| compound | symmetry | case | method | remark | ¹⁷O HFC principal value A_ii (lowest in magnitude) [MHz] | ¹⁷O HFC principal value A_ii (second largest in magnitude) [MHz] | ¹⁷O A-tensor eigenvalue of largest magnitude [MHz] | core-polarization contribution to the ¹⁷O isotropic hyperfine coupling constant [MHz] |
|---|---|---|---|---|---|---|---|---|
| alpha-quartz SiO2 | P3221 | vacancy of O next to a vacancy of O, charge +1, spin 1/2, about C1 symmetry, nucleus: O with 2 Si at 1.61 to 1.64 Å, 3.35 Å from the atom with the most spin | HSE06 | this charge is never the stable one | -19.1 | -19.5 | -32.7 | 3.12 |